Task: estimate the r²SCAN+rVV10 result for Bi<sub>2</sub>Sr<sub>3</sub>BaO (I4mm).
Answer: formation energy -1.76 eV/atom

Q: What does Boltzmann equation in r²SCAN give for Cu<sub>2</sub>BaO<sub>2</sub> (I4<sub>1</sub>/amd)?
A: The share of the lattice thermal conductivity that is tunnelling between modes at 300 K by the Boltzmann equation in r2SCAN is 10.90 %, the ratio of the best direction's lattice thermal conductivity to the worst's at 300 K by the Boltzmann equation in r2SCAN is 1.38, the lattice thermal conductivity in its worst direction at 300 K by the Boltzmann equation in r2SCAN is 2.30 W/(m K), the mean width of the phonons, as a share of their frequency, at 300 K by the Boltzmann equation in r2SCAN is 4.14 % and the mean lattice thermal conductivity in r2SCAN at 300 K is 2.88 W/(m K).

Task: estimate the hybrid DFT (HSE06) result for Ga<sub>2</sub>Sr<sub>3</sub>O<sub>6</sub> (R-3c).
Answer: formation energy -2.48 eV/atom

Q: What does DFT (r2SCAN) give for CdAg<sub>2</sub>GeTe<sub>2</sub>S<sub>2</sub> (C2)?
A: The lattice thermal conductivity along a at 300 K by the Boltzmann equation in r2SCAN is 0.47 W/(m K), the lattice thermal conductivity along b at 300 K by the Boltzmann equation in r2SCAN is 0.49 W/(m K), the lattice thermal conductivity along c at 300 K by the Boltzmann equation in r2SCAN is 0.52 W/(m K), the free path beyond which half of the heat is carried at 300 K by the Boltzmann equation in r2SCAN is 17.3 nm, the mean lattice thermal conductivity with one isotope of each element at 300 K by the Boltzmann equation in r2SCAN is 0.50 W/(m K) and the share of the heat-carrying phonons' scattering that is by four-phonon collisions at 300 K by the Boltzmann equation in r2SCAN is 28.7 %.

Task: estimate the r²SCAN+rVV10 result for AlLa<sub>3</sub>Si<sub>2</sub> (Pnma).
Answer: bulk modulus 53 GPa

Q: What does r²SCAN+rVV10 give for Mg2In2SeS4 (P-3m1)?
A: The lattice thermal conductivity in its best direction at 300 K by the Boltzmann equation in r2SCAN is 9.02 W/(m K).

Task: estimate the DFT (r2SCAN) result for the VSr<sub>2</sub>Cl<sub>6</sub> (10-4) surface (P2<sub>1</sub>/c).
Answer: surface energy 0.34 J/m2

Q: What does r²SCAN+rVV10 give for the (01-15) surface of BiScSe2 (R-3m) (remark: perhaps lowered by a distortion)?
A: The surface energy is 0.44 J/m2.

Q: What does r²SCAN, with independent particles give for ScNb4C4 (I4/m)?
A: The film's extinction coefficient k at 365 nm is 2.00 and the film's refractive index n at 365 nm is 2.63.

Task: estimate the DFT (r2SCAN) result for Sn<sub>4</sub>Ag<sub>4</sub>Nd<sub>3</sub> (Immm).
Answer: volume 24.3 Å³/atom

Q: What does a photodiode's simulation (drift-diffusion, with HSE06's gap and AMSET on r²SCAN's bands) give for Na4PbO4 (Cmcm) (wavelength: 213, thickness: 1200, diameter: 40, bias: 3, gap: HSE06, bands: semilocal)?
A: The photodiode bandwidth is 7.078 GHz, the quantum efficiency at 213 nm is 100 %, the bandwidth-efficiency product is 7.08 GHz and the saturation current density is 422.7 A/cm².

Q: What does r²SCAN+U with the gap of HSE06, with independent particles give for NiTeO4 (P21/c)?
A: The film's extinction coefficient k at 248 nm is 0.51 and the film's refractive index n at 248 nm is 2.30.

Task: estimate the strained cells' levels (r²SCAN, without spin-orbit coupling) result for ordered Hg<sub>0.25</sub>Zn<sub>0.75</sub>Se (Pmn2<sub>1</sub>) (temperature: 600, bands: hse06, carriers: holes, doping: 19).
Answer: holes' deformation potential 2.4 eV

Q: What does r²SCAN's bands with HSE06's correction to the gap (with spin-orbit coupling) give for ThK<sub>2</sub>S<sub>3</sub> (C2/m) (temperature: 600, carriers: electrons, doping: 19)?
A: The computed band gap with spin-orbit coupling is 3.94 eV.

Task: estimate the DFT (r2SCAN) result for Ga<sub>3</sub>OsU (Pm-3m).
Answer: shear modulus 84 GPa and Young's modulus 209 GPa

Q: What does hybrid DFT (HSE06) give for CaGeTe<sub>2</sub> (Pm)?
A: The computed band gap is 1.32 eV.